Calculated properties

| Compound | Symmetry | expt. | Functional | Lattice parameter along the a axis [Å] | Lattice constant c [Å] |
|---|---|---|---|---|---|
| PtHg2 | P4/mmm, No. 123 | a = 4.68, c = 2.91 Å | PBE | 4.831 | 2.972 |